Calculated properties

hydroxylated m-ZrO2(-111) with 4.5 × 10¹⁴ bridging OH/cm², reaction O-H* + MoO2Cl2 → O-MoO2Cl* + HCl at a full inhibitor layer of butanal (bound by butanal + H* → C4H9O*; 3.0 per nm²), supercell area 1.33 nm², p_gas = 10 Pa by transition-state theory on ωB97M-V//r2SCAN+rVV10 (remark: not checked against measurements; a lower path may exist; from a constrained structure, not a true saddle; the top may be a constrained point on the way into the layer; with estimated vibrations) -> log10 of the surface reaction rate constant relative to the adsorbed state, k in s⁻¹, T = 400 °C 5.2
Co substituting for Cu at the (101)[010] symmetric tilt grain boundary in θ-CuAl2, 1.08 solute atoms/nm² by RPBE (remark: not checked against measurements; a lower structure of the clean boundary exists) -> segregation energy relative to the equivalent site in bulk CuAl2 (negative if bound), most stable site -0.19 eV
freestanding Hf0.5Zr0.5O2 membrane with (101) faces and 8 cation layers, derived from the polar oIII polymorph (Pca2_1), 1:1 replacement of O with NH on both faces, 1 per face per 37 Å² cell, Hf and Zr occupying alternate planes, polar along c by r2SCAN+rVV10 (remark: not checked against measurements) -> bulk energy of the parent phase with respect to monoclinic P21/c bulk 38.7 meV per cation
a-HfO2 with a surface OH coverage of 6.7 per nm², reaction Hf(NMe2)4 → HfC8H24N4(H)* (in which the surface's O-H bond parts, with what it took from the surface in brackets; Hf(NMe2)4 = tetrakis(dimethylamido)hafnium) at a full inhibitor layer of aniline (bound by aniline + OH* → C6H6N* + H2O; 4.2 per nm²), 1.19 nm² periodic slab model by HSE06-D3(BJ)//r2SCAN+rVV10 (remark: not checked against measurements; one patch of a glass that a learned potential made) -> E_TS relative to the separated reactants 0.78 eV, activation energy E_a referenced to the adsorbed state 1.57 eV, ΔE_TS = E_TS(with inhibitor) − E_TS(without inhibitor), best site on each surface 3.25 eV
bare W(110), SiH3(NSi2H6) adsorbed, 1.13 nm² cell by r2SCAN+rVV10 -> shortest silicon–tungsten distance, from the molecule to the surface 2.52 Å, shortest hydrogen–tungsten distance, from the molecule to the surface 1.82 Å, shortest nitrogen–tungsten distance, from the molecule to the surface 2.26 Å, largest relative Si–H bond length change (elongation) in the adsorbed molecule 19 %, sum of the Bader net atomic charges over the adsorbed molecule -1.58 e
elementary step SiHBr2* → SiBr2* + H* on Si-terminated MoSi2(10-11) (hexagonal phase) by harmonic transition-state theory on r2SCAN+rVV10//rev-vdW-DF2 (remark: the same calculation in rev-vdW-DF2 missed its lab check on barriers; no saddle, as the path falls straight to the products) -> log10 of the reverse rate constant in s⁻¹ at 300 °C, per site at unit coverages 6.7
Co (space group P63/mmc), under a constant hydrostatic tension of 2 GPa, in tension along [2-1-10], other stresses relaxed, stress and strain counted from the hydrostatic state by PBEsol -> bond length d of the most stretched Co–Co pair at a tensile strain of 8.4% 2.670 Å, bond length d of the most stretched Co–Co pair at a tensile strain of 10% 2.711 Å
the aqueous equilibrium [SiO(OH)3]⁻ + C6H6O3 ⇌ [Si(C6H5O3)(OH)4]⁻, ligand, in any protonation state: maltolate by DLPNO-CCSD(T)/CBS//B3LYP-D4 plus ωB97M-V/SMD solvation with no outer waters (remark: not checked against measurements, and ωB97M-V/SMD's mean absolute error on binding constants is 8.1 log units) -> log_10 K (25 °C) -2.0
Mg-doped polar orthorhombic Hf0.5Zr0.5O2 (Pca2₁) with Mg on 3.12% of cation sites and charge-compensating vacancies on 1.56% of O sites, film orientation (001), biaxial strain -2%, alloy model: one Zr16Hf15MgO63 SQS, domain state: single, tensor axes: 1 = long axis, 3 = P direction from the fluorite reference by r²SCAN (remark: not checked against measurements; functionals disagree widely) -> d33,f along the film normal -1.13 pm/V
Si (silicon), F interstitial neighboring substitutional C, energetically preferred configuration in each charge state by HSE06 -> relaxation volume ΔV_rel of the -1 charge state, Fermi energy at the valence band edge -18.5 Å3, relaxation volume at charge -1, Fermi level at the bottom of the conduction band -15.6 Å3, lowest (most negative or least positive) strain derivative of the formation energy among defect orientations, (001) biaxial tension, charge state -1, Fermi level at the valence band maximum 141 meV/%, largest (most positive) strain derivative of the formation energy among defect orientations, (001) biaxial tension, charge state -1, Fermi level at the valence band maximum 143 meV/%, rate of change of the formation energy with uniaxial-stress tensile strain along [110], q = -1, Fermi energy at the valence band edge, lowest value over orientations 59 meV/%, strain coefficient of the formation energy (tension positive) for uniaxial loading along [110] with free lateral relaxation, most positive over orientations, charge -1, Fermi level at E_V 73 meV/%
the reaction CH2NHC* → CH2NC* + H* on Ni-terminated δ-Ni2Si(100) (axes b < a < c) by RPBE//rev-vdW-DF2 -> intrinsic activation energy of the surface step, from the adsorbed reactant 0.82 eV
gas-phase dissociative electron attachment e⁻ + BCl(NMe2) → B(NMe2) + Cl⁻ by ωB97M-V//ωB97X-D3(BJ) (remark: not checked against measurements) -> thermochemical onset at 0 K 0.06 eV
beta-silicon carbide, Ti interstitial, q = +4, defect density 1×10²⁰ cm⁻³, without phonon-carrier scattering by HSE06 (partly with r2SCAN force constants) + T-matrix and Boltzmann transport (remark: the same calculation in r2SCAN missed its lab check on dopants that give free carriers; the defect's scattering is probably a little low; from a small supercell, whose images affect the defect strongly) -> mean defect-induced phonon scattering rate at 2 THz 0.33 ns⁻¹, mean defect-induced phonon scattering rate at 3 THz 2.0 ns⁻¹, mean defect-induced phonon scattering rate at 4 THz 7.6 ns⁻¹, mean defect-induced phonon scattering rate at 6 THz 62 ns⁻¹, mean defect-induced phonon scattering rate at 8 THz 260 ns⁻¹, mean defect-induced phonon scattering rate at 12 THz 220 ns⁻¹
Ru (0001), bare, H2O adsorbed on a full inhibitor layer of ethanol (bound by EtOH → C2H5O* + ½ H2; 5.7 per nm²), supercell area 1.57 nm², p_gas = 10 Pa by transition-state theory on r2SCAN+rVV10 (remark: this method missed its lab check on layers' densities and losses; includes a rearrangement of the surface) -> common logarithm of the fraction of sites occupied by the intact molecule at equilibrium at 250 °C, disregarding reactions -6.9
model native oxide of Mo: a-MoO3, 4.1 OH nm⁻², reaction [C2H3O2]* + Ru(tmm)(CO)3 → [C2H3O2]Ru(tmm)(CO)2* + CO (Ru(tmm)(CO)3 = tricarbonyl(trimethylenemethane)ruthenium) at a full inhibitor layer of acetic acid (bound by AcOH + OH* → C2H3O2* + H2O; 4.1 per nm²), less one molecule per cell,, supercell area 1.46 nm², p_gas = 10 Pa by transition-state theory on rev-vdW-DF2//r2SCAN+rVV10 (remark: not checked against measurements; a structure isn't fully relaxed; an unconfirmed saddle; one patch of a glass that a learned potential made; the reference layer relaxed to a lower form; with estimated vibrations) -> log10 of the surface reaction rate constant relative to the adsorbed state, k in s⁻¹, T = 250 °C -3.9
Zr adatom on freestanding 1H-MoS2 (monolayer) with one Mo atom substituted by Nb, at the saddle point for penetration through the sheet by r2SCAN+rVV10 -> perpendicular distance from the mid-plane of the sheet 0.58 Å, Bader partial charge of zirconium 1.68 e, local magnetic moment on the Zr atom from Hirshfeld partitioning 0.21 Bohr magnetons, net magnetic moment (spin) 1 Bohr magnetons, shortest Zr–S distance d_min 2.31 Å, shortest Zr–Mo distance d_min 2.50 Å
InGaZnO4 with an amorphous structure, In atom (bonded to 5 O at 2.06 to 2.26 Å), quenched structure 7, no defects by LAK on r2SCAN geometries (remark: such values missed their lab check, which had only other elements; a learned potential made the glass; the sign means little, as η is near 1) -> ¹¹⁵In quadrupolar coupling constant C_Q 259 MHz
reaction Ru(Me-amd)(CO)2* → Ru(Me-amd)(CO)* + CO* on Al-terminated RuAl(100), Me-amd: N,N'-dimethylacetamidinate by RPBE//rev-vdW-DF2 (remark: the saddle has no imaginary mode on a rigid slab; the barrier may be too low, as DFT didn't follow the whole path) -> intrinsic activation energy of the surface step, from the adsorbed reactant 1.40 eV
single In atom on freestanding 1H-TaS2 monolayer with one S vacancy in the top S layer, adatom binding site reached from the lower side by rev-vdW-DF2 (remark: the same calculation in r2SCAN+rVV10 missed its lab check) -> z − z_mid, with z_mid the mid-plane of the sheet -3.65 Å
tetragonal P42/nmc ZrO2 with Ga and Nb substituting 3.12% and 3.12% of the cations, respectively, zero pressure, one Zr30GaNbO64 SQS by LDA (remark: not checked against measurements) -> pseudocubic lattice parameter, shortest axis 5.022 Å, intermediate axis length of the pseudocubic unit cell 5.029 Å, longest pseudocubic lattice parameter 5.109 Å
Ir (iridium), Mn-vacancy complex, at the energy minimum of the migration path by r²SCAN (remark: a rival form or path lies close; the same calculation in PBEsol missed its lab check) -> relaxation volume ΔV_rel -5.8 Å3
gaseous IrBr2⁻, triplet, anion of: iridium dibromide by PBE0-D3(BJ)//ωB97X-D3(BJ) (remark: the singlet is spin-contaminated, so the true gap is probably about twice this) -> singlet energy relative to the triplet (without ZPE) 0.39 eV
[Ti(C4H3O6)(OH)2(H2O)]⁻(aq), octahedral, singlet, ligand bound by 1 alcohol O and 2 carboxyl O, protonated at alcohol O; ligand, in any protonation state: L-tartrate by ωB97M-V/SMD//B3LYP-D4 with 12 explicit outer waters -> net IAO charge on the outer-sphere waters -0.11 e
amorphous 4:1:1 indium-gallium-zinc oxide, In atom (neighbours O at 2.10, 2.15, 2.25, 2.28 and 2.29 Å; H at 2.09 Å; nearest metal Zn at 3.14 Å; 2.09 Å from the defect) at an O vacancy holding two H (charge 0; as two H on metals; the missing O was bonded to 3 In and 1 Ga; nearest metals In at 2.2 Å, In at 2.2 Å, In at 2.2 Å, Ga at 2.3 Å and In at 3.1 Å) by HSE06 ΔSCF on r2SCAN geometries (remark: not checked against measurements; a learned potential made the glass) -> In 3d core-level shift (CLS) from the mean In binding energy in the pristine film 0.20 eV